{"compound": "YInRu2O7", "space_group": "Imma, orthorhombic", "method": "r2SCAN", "remark": "not the ground state", "atomic volume [A^3/atom]": 11.6}
{"compound": "Sc4GaC2Pb", "space_group": "P-6m2, hexagonal", "method": "r2SCAN+rVV10", "atomic volume [A^3/atom]": 17.8}